DFT results

[r²SCAN+rVV10] C10H11ClO3 (Cc): average QTAIM atomic volume of C = 8.8 Å3, average QTAIM atomic volume of H = 6.2 Å3, average QTAIM atomic volume of O = 13.1 Å3, average QTAIM atomic volume of Cl = 30.5 Å3
[r²SCAN] CoNiPt (Imm2): average QTAIM atomic volume of Co = 10.1 Å3, average QTAIM atomic volume of Ni = 10.5 Å3, average QTAIM atomic volume of Pt = 16.6 Å3